DFT results

BaSi2 (P4332), -2.4% biaxial strain in the (001) plane by SOGGA → lowest zone-center optical phonon frequency (negative if imaginary) 59.36 1/cm
NiCu2 (I4/mmm), -0.8% uniaxial strain along [110] by r2SCAN → lowest zone-center optical phonon frequency (negative if imaginary) 159.1 1/cm
Ge2HfMo (Imm2, No. 44) by PBEsol → lowest zone-center optical phonon frequency (negative if imaginary) 95.66 1/cm
AsHf3Ta (Pm-3m, No. 221) by HSE06 → lowest zone-center optical phonon frequency (negative if imaginary) -68.97 1/cm
antifluorite ORb2 by PBEsol → lowest zone-center optical phonon frequency (negative if imaginary) 106.7 1/cm
Ca4ClIN2 (P-6m2, No. 187), at 4 GPa by MACE-MPA-0+D3(BJ) (machine-learned potential) → lowest zone-center optical phonon frequency (negative if imaginary) 77.63 1/cm
AsB6P2Sb3 (P3m1, No. 156) by r2SCAN → lowest zone-center optical phonon frequency (negative if imaginary) 68.66 1/cm
hexagonal GaN by Tersoff (force field) → lowest zone-center optical phonon frequency (negative if imaginary) 153.7 1/cm
BaN2Si (I-42d, No. 122), +1.6% biaxial strain in the (110) plane by PET-OMat-S (machine-learned potential) → lowest zone-center optical phonon frequency (negative if imaginary) 79.53 1/cm
BeZnSi2Bi4 (I-4) by r2SCAN → lowest zone-center optical phonon frequency (negative if imaginary) 46.52 1/cm
NbSi2 (Cmcm, No. 63) by HSEsol → lowest zone-center optical phonon frequency (negative if imaginary) 111.7 1/cm
AlBTi3 (Pm-3m, No. 221) by HSE06 → lowest zone-center optical phonon frequency (negative if imaginary) 214.1 1/cm